## SH/H-terminated Ge(100)-(2×1) (one of each per dimer, all SH on the same side of the dimer row), surface S atom (bonded to Ge, and to Al of the adsorbate; 0.1 Å below the adsorbate-free surface's top heavy atom) beside the adsorbed product of the step S-H* + AlMe3 → S-AlMe2* + CH4, surface concentration Γ = 0.78 nm⁻²
r2SCAN+rVV10 results
remark: the product may have lower forms
interatomic distance between bonded S and Ge atoms: 2.21 Å
S(surface)-Al(adsorbate) bond distance: 2.28 Å